Computed values

* film of Pm3̄m lanthanum tristannide (100) on Pnma iridium monosilicide (101): r2SCAN+rVV10 W_sep 2.33 J m⁻², shortest nearest-neighbour distance across the interface 2.78 Å, Φ(LaSn₃) − Φ(IrSi) -1.76 eV
* film of C2/m tantalum diantimonide (001) on R3̄m RbErO₂(101̄4): r2SCAN+rVV10 (remark: this method failed a lab check: work of separation) W_sep 0.95 J m⁻²
* film of Fm3̄m lead sulfide (100) on P6₃/mmc Al₅C₃N(0001): r2SCAN+rVV10 W_sep 0.63 J m⁻², shortest nearest-neighbour distance across the interface 2.57 Å, interface dipole barrier -0.27 eV
* C2/c Nb2O5(100) on P21/m TiS3(001): r2SCAN+rVV10 W_sep 0.38 J m⁻², shortest nearest-neighbour distance across the interface 3.01 Å, interface dipole barrier 0.59 eV
* film of Pmn2₁ Te₂SO₇(010) on Pnma thallium(III) fluoride (010): r2SCAN+rVV10 W_sep 0.22 J m⁻², shortest nearest-neighbour distance across the interface 2.56 Å, interface dipole barrier -0.71 eV
* film of I4/mmm titanium trialuminide (112) on P6₃mc beryllium oxide (101̄0): r2SCAN+rVV10 (remark: this method failed a lab check: work of separation) W_sep 0.74 J m⁻²
* P213 CoSi(100) on Fm-3m PbSe(100): r2SCAN+rVV10 (remark: this method failed a lab check: work of separation) W_sep 1.39 J m⁻²
* film of P4/mmm TiAlN₂(001) [rock salt (100)] on R3c lithium tantalate (112̄0): r2SCAN+rVV10 (remark: this method failed a lab check: work of separation) W_sep 2.35 J m⁻²
* film of Pnma hafnium monosilicide (001) on Cmce BaB₂Se₆(001): r2SCAN+rVV10 (remark: this method failed a lab check: work of separation) W_sep 1.26 J m⁻²
* film of Fm3̄m iridium(100) on F4̄3m cadmium selenide (100): r2SCAN+rVV10 (remark: this method failed a lab check: work of separation) W_sep 2.83 J m⁻²
* film of Fm3̄m cadmium oxide (100) on Pm3̄m strontium titanate (100): r2SCAN+rVV10 W_sep 1.58 J m⁻², shortest nearest-neighbour distance across the interface 2.12 Å, interface dipole barrier -1.38 eV
* P4/mmm NbIr(110) on Fd-3m TiW(100) [bcc (100)]: r2SCAN+rVV10 W_sep 4.90 J m⁻², shortest nearest-neighbour distance across the interface 2.46 Å, Φ(NbIr) − Φ(TiW) 0.76 eV